{"formula": "low-density amorphous structure of InGaZnO4 at 5.24 grams per cubic centimetre", "case": "In atom (bonded to 6 O at 2.08 to 2.54 Å), pristine structure from quench run 5", "xc": "LAK on r2SCAN geometries", "remark": "such values missed their lab check, which had only other elements; a learned potential made the glass", "¹¹⁵In nuclear quadrupole coupling constant (C_Q) [MHz]": 157}
{"formula": "In-Ga-Zn oxide (amorphous, 2:1:1 metal atomic ratio)", "case": "In atom (with a share of the trapped electrons; neighbours O at 2.13, 2.16, 2.17 and 2.39 Å; nearest metal Zn at 2.88 Å; 1.91 Å from the defect) at an O vacancy (charge 0; the missing O was bonded to 2 In and 2 Zn; nearest metals Zn at 1.6 Å, In at 1.9 Å, In at 2.2 Å, Zn at 2.4 Å and In at 3.5 Å)", "xc": "r²SCAN", "remark": "such values missed their lab check, which had only other elements; a learned potential made the glass", "¹¹⁵In nuclear quadrupole coupling constant (C_Q) [MHz]": 279, "asymmetry ηQ of the quadrupole coupling tensor": 0.32}
{"formula": "In-Ga-O in the amorphous phase (In:Ga at. ratio 3:1)", "case": "In atom (bonded to 6 O; 3.97 Å from the defect) at interstitial H (charge -1; as H on metal; nearest metals In at 1.8 Å, In at 1.9 Å, Ga at 2.8 Å, Ga at 3.0 Å and Ga at 3.7 Å)", "xc": "HSE06 on r2SCAN geometries", "remark": "such values missed their lab check, which had only other elements; a learned potential made the glass; usually not the lowest form at this charge", "¹¹⁵In nuclear quadrupole coupling constant (C_Q) [MHz]": -149}
{"formula": "In-Ga-O in the amorphous phase (In:Ga at. ratio 1:1)", "case": "In atom (bonded to 5 O; 3.75 Å from the defect) at an O vacancy holding one H (charge +1; as H on metal; the missing O was bonded to 4 In; nearest metals In at 2.2 Å, In at 2.3 Å, In at 2.4 Å, In at 2.5 Å and In at 3.7 Å)", "xc": "LAK on r2SCAN geometries", "remark": "such values missed their lab check, which had only other elements; a learned potential made the glass", "¹¹⁵In nuclear quadrupole coupling constant (C_Q) [MHz]": -155}
{"formula": "In-Ga-Zn oxide (amorphous, 3:1:1 metal atomic ratio)", "case": "In atom (bonded to 5 O; 3.28 Å from the defect) at an O vacancy (charge +2; the missing O was bonded to 3 In; nearest metals In at 2.1 Å, In at 2.2 Å, In at 2.3 Å, In at 3.2 Å and In at 3.3 Å)", "xc": "LAK on r2SCAN geometries", "remark": "such values missed their lab check, which had only other elements; a learned potential made the glass", "¹¹⁵In nuclear quadrupole coupling constant (C_Q) [MHz]": -142}
{"formula": "a-In2O3", "case": "In atom (bonded to 6 O; to 5 O without the defect; 2.65 Å from the defect) at interstitial H (charge -1; as a hydroxyl; nearest metals In at 2.6 Å, In at 2.6 Å, In at 2.8 Å, In at 2.9 Å and In at 3.0 Å)", "xc": "r²SCAN", "remark": "such values missed their lab check, which had only other elements; a learned potential made the glass; it may ionize in a larger cell; metals trap two of the electrons, and in HSE06 such forms are almost never as stable as charge +1; includes a lasting rearrangement of the glass", "¹¹⁵In nuclear quadrupole coupling constant (C_Q) [MHz]": -293, "asymmetry ηQ of the quadrupole coupling tensor": 0.54}
{"formula": "amorphous In-Ga-Zn oxide (In:Ga:Zn = 4:2:3)", "case": "In atom (bonded to 6 O; 3.95 Å from the defect) at interstitial H (charge +1; as a hydroxyl; nearest metals In at 2.6 Å, In at 2.6 Å, In at 2.7 Å, Ga at 2.8 Å and In at 3.0 Å)", "xc": "LAK on r2SCAN geometries", "remark": "such values missed their lab check, which had only other elements; a learned potential made the glass", "¹¹⁵In nuclear quadrupole coupling constant (C_Q) [MHz]": -168}
{"formula": "In-Ga-Zn oxide (amorphous, 2:2:1 metal atomic ratio)", "case": "In atom (bonded to 5 O at 2.05 to 2.25 Å), pristine structure from quench run 1", "xc": "HSE06 on r2SCAN geometries", "remark": "such values missed their lab check, which had only other elements; a learned potential made the glass", "¹¹⁵In nuclear quadrupole coupling constant (C_Q) [MHz]": -235}